Computed values

PbGaIBr4 (C2/m) by r²SCAN+rVV10 -> mean Pb Bader volume 26.6 Å3, mean Ga Bader volume 12.8 Å3, mean I Bader volume 51.3 Å3, mean Br Bader volume 39.2 Å3
trigonal Br₆HfInTl (P3̄1c, trigonal) by r²SCAN+rVV10 -> mean Tl Bader volume 33.6 Å3, mean In Bader volume 31.9 Å3, mean Hf Bader volume 12.6 Å3, mean Br Bader volume 39.6 Å3
trigonal As₂K₃Na₂Rb (P3m1, trigonal) by r²SCAN+rVV10 -> mean Rb Bader volume 32.0 Å3, mean K Bader volume 24.8 Å3, mean Na Bader volume 13.6 Å3, mean As Bader volume 63.2 Å3
hexagonal AlCa₆Sb₂ (P6̄2m, hexagonal) by r²SCAN+rVV10 -> mean Ca Bader volume 17.4 Å3, mean Al Bader volume 62.2 Å3, mean Sb Bader volume 57.4 Å3
rhombohedral Ba₂BrCuO₂ (R3̄m, rhombohedral) by r²SCAN+rVV10 -> mean Ba Bader volume 27.3 Å3, mean Cu Bader volume 25.3 Å3, mean O Bader volume 17.5 Å3, mean Br Bader volume 39.3 Å3
CsSrI3 (Cmcm) by r²SCAN+rVV10 -> mean Cs Bader volume 40.3 Å3, mean Sr Bader volume 20.5 Å3, mean I Bader volume 57.2 Å3
HgS (Pmn21) by r²SCAN+rVV10 -> mean Hg Bader volume 22.9 Å3, mean S Bader volume 24.6 Å3
rhombohedral Br₈GeMn₃ (R3̄m, rhombohedral) by r²SCAN+U+rVV10 -> mean Mn Bader volume 12.3 Å3, mean Ge Bader volume 17.0 Å3, mean Br Bader volume 34.5 Å3
monoclinic In₂SnSr₈ (C2/m, monoclinic) by r²SCAN -> mean Sr Bader volume 28.3 Å3, mean In Bader volume 74.7 Å3, mean Sn Bader volume 76.2 Å3
spinel Cr₂HgS₄ by r²SCAN -> mean Hg Bader volume 23.9 Å3, mean Cr Bader volume 9.9 Å3, mean S Bader volume 23.2 Å3
monoclinic La₂Sn₂Zn (C2/m, monoclinic) by r²SCAN -> mean La Bader volume 25.4 Å3, mean Zn Bader volume 22.8 Å3, mean Sn Bader volume 34.6 Å3
trigonal Bi₂K₃O₉Pa (P3̄m1, trigonal) by r²SCAN -> mean K Bader volume 17.7 Å3, mean Bi Bader volume 12.4 Å3, mean Pa Bader volume 15.2 Å3, mean O Bader volume 14.9 Å3
Tl5Al3Se8 (P-42m) by r²SCAN+rVV10 -> mean Tl Bader volume 26.5 Å3, mean Al Bader volume 6.4 Å3, mean Se Bader volume 34.1 Å3
monoclinic CdI₄RbTl (P2₁/m, monoclinic) by r²SCAN+rVV10 -> mean Rb Bader volume 30.0 Å3, mean Tl Bader volume 33.9 Å3, mean Cd Bader volume 22.4 Å3, mean I Bader volume 52.4 Å3
orthorhombic BiLaRh₃ (Imma, orthorhombic) by r²SCAN -> mean La Bader volume 20.5 Å3, mean Rh Bader volume 18.9 Å3, mean Bi Bader volume 23.1 Å3
trigonal As₂EuLaPd₂ (P3̄m1, trigonal) by r²SCAN -> mean La Bader volume 21.4 Å3, mean Eu Bader volume 19.4 Å3, mean Pd Bader volume 22.0 Å3, mean As Bader volume 24.5 Å3
monoclinic MnNpO₆Pa (P2₁/c, monoclinic) by r²SCAN+U -> mean Mn Bader volume 12.2 Å3, mean Pa Bader volume 15.7 Å3, mean Np Bader volume 15.0 Å3, mean O Bader volume 14.0 Å3
tetragonal AsBeKO₄ (I4̄, tetragonal) by r²SCAN -> mean K Bader volume 18.4 Å3, mean Be Bader volume 1.4 Å3, mean As Bader volume 7.8 Å3, mean O Bader volume 16.7 Å3
In3Bi (I4/mmm) by r²SCAN+rVV10 -> mean In Bader volume 26.2 Å3, mean Bi Bader volume 32.0 Å3
C10H11CdNO8 (P-1) by r²SCAN+rVV10 -> mean N Bader volume 11.6 Å3, mean H Bader volume 3.6 Å3, mean Cd Bader volume 15.5 Å3, mean C Bader volume 8.0 Å3, mean O Bader volume 17.0 Å3
monoclinic I₈In₂Sn (C2/m, monoclinic) by r²SCAN+rVV10 -> mean In Bader volume 21.6 Å3, mean Sn Bader volume 25.2 Å3, mean I Bader volume 50.7 Å3
C6H4Cl2N2Ni (Pnma) by r²SCAN+rVV10 -> mean Ni Bader volume 9.8 Å3, mean C Bader volume 10.3 Å3, mean N Bader volume 18.2 Å3, mean H Bader volume 6.0 Å3, mean Cl Bader volume 25.9 Å3
monoclinic C₁₁H₁₆Ag₄I₄N₄ (P2/c, monoclinic) by r²SCAN+rVV10 -> mean Ag Bader volume 21.7 Å3, mean C Bader volume 9.3 Å3, mean N Bader volume 12.5 Å3, mean H Bader volume 6.6 Å3, mean I Bader volume 44.3 Å3
apatite-type BrO₁₂Sr₅V₃ by r²SCAN -> mean Sr Bader volume 17.2 Å3, mean V Bader volume 7.5 Å3, mean O Bader volume 16.3 Å3, mean Br Bader volume 33.1 Å3
La2AgAu3 (Fmmm) by r²SCAN -> mean La Bader volume 22.1 Å3, mean Ag Bader volume 22.5 Å3, mean Au Bader volume 26.5 Å3
hexagonal BErFe₄ (P6/mmm, hexagonal) by r²SCAN -> mean Er Bader volume 14.8 Å3, mean Fe Bader volume 13.2 Å3, mean B Bader volume 9.6 Å3
rhombohedral Cu₈In₃Sc (R3m, rhombohedral) by r²SCAN -> mean Sc Bader volume 11.0 Å3, mean Cu Bader volume 13.5 Å3, mean In Bader volume 18.4 Å3
rhombohedral Ge₃S₁₂Y₄ (R3c, rhombohedral) by r²SCAN -> mean Y Bader volume 14.9 Å3, mean Ge Bader volume 12.0 Å3, mean S Bader volume 26.4 Å3
monoclinic Ag₂AsSe₄Y (P2/m, monoclinic) by r²SCAN -> mean Ag Bader volume 19.6 Å3, mean Y Bader volume 15.0 Å3, mean As Bader volume 18.4 Å3, mean Se Bader volume 27.6 Å3
monoclinic C₅H₄ClIN₄O (P2₁/c, monoclinic) by r²SCAN+rVV10 -> mean C Bader volume 7.3 Å3, mean H Bader volume 3.1 Å3, mean O Bader volume 19.6 Å3, mean N Bader volume 14.7 Å3, mean I Bader volume 41.2 Å3, mean Cl Bader volume 26.9 Å3
Sr4MgFe3O12 (Im-3m) by r²SCAN+U -> mean Sr Bader volume 15.2 Å3, mean Mg Bader volume 4.4 Å3, mean Fe Bader volume 6.4 Å3, mean O Bader volume 12.1 Å3
monoclinic Li₄MnSe₇Sn₂ (Cc, monoclinic) by r²SCAN+rVV10 -> mean Li Bader volume 3.8 Å3, mean Mn Bader volume 15.5 Å3, mean Sn Bader volume 21.1 Å3, mean Se Bader volume 39.9 Å3